DFT results

According to r2SCAN+rVV10, AcRb<sub>3</sub>O<sub>3</sub> (space group Imma, No. 74) has an energy above hull of 47 meV/atom, a cohesive energy of 4.16 eV/atom, a density of 5.10 g/cm³ and a formation energy with spin-orbit coupling of -2.037 eV/atom. At the r²SCAN level, Y3ZrCu4 (space group P4/mmm) shows a mean Bader basin volume (Y) of 16.7 Å³, a mean Bader basin volume (Zr) of 15.9 Å³ and a mean Bader basin volume (Cu) of 23.2 Å³. At the r²SCAN level, Zn<sub>5</sub>Cu<sub>3</sub>La<sub>2</sub> (space group Ibam, No. 72) shows a plasma frequency of 2.99 eV, a rms Fermi velocity of 3.50 ×10⁵ m/s, a resistivity times mean free path of 21.1 ×10⁻¹⁶ Ω m², a lowest plasma frequency of 2.34 eV, a highest plasma frequency of 3.55 eV and a resistivity times mean free path along best axis of 15.8 ×10⁻¹⁶ Ω m². At the r2SCAN+rVV10 level, C<sub>8</sub>H<sub>20</sub>BiCuI<sub>5</sub>N (space group P-1, No. 2) shows an electrons per atom (filled shells, N 2p) of 2.5, a band centre from the valence band top (filled shells, N 2p) of -7.05 eV, an electrons per atom (filled shells, H 1s) of 0.6, a band centre from the valence band top (filled shells, H 1s) of -5.79 eV, an electrons per atom (filled shells, Bi 6s) of 2.0 and a band centre from the valence band top (filled shells, Bi 6s) of -10.87 eV.